Simulation summary

Compound & Case & Functional & Remark & Result \\
\hline
monoclinic HfO2 & Ba_Hf center, spin magnetic moments of 0 and 1 μB in charge states 0 and -1, respectively & HSE06 & one charge is never the lowest (negative U); such barriers missed their lab check, and real ones can be far lower & Eb,n (classical, CC diagram, q = 0 before capture) 0.00 eV \\
H2 adsorbed on Ru(0001) precovered with 1.3 chd per nm² & 1.59 nm² cell, chd: 1,3-cyclohexadiene & r²SCAN+rVV10//rev-vdW-DF2 & the same calculation in rev-vdW-DF2 missed its lab check on clean surfaces; it may split as it lands; the search may have missed a lower arrangement of the layer; the clean surface's cell may differ in width & ΔΔE_ads vs. clean surface (positive = weaker binding) 0.04 eV \\